Mg2CdO3 [P-3m1] / HSE06 hybrid DFT / calculated smallest direct gap 3.83 eV
Sr₂MgTeO₆ [#12] / r2SCAN, averaged at 300 K, over all directions / average effective mass of holes 1.86 m₀